Computed values

Task: estimate the hybrid DFT (HSE06) result for a randomly mixed alloy of In₀.₄₉₂Ga₀.₅₀₈P in F4̄3m, #216.
Answer: energy separation between the VBM and the lowest conduction band at the L point 2.29 eV, conduction band edge near k = (0.85, 0, 0) relative to the VBM 2.31 eV and conduction band edge near k = (0.39, 0.39, 0.39) relative to the VBM 2.36 eV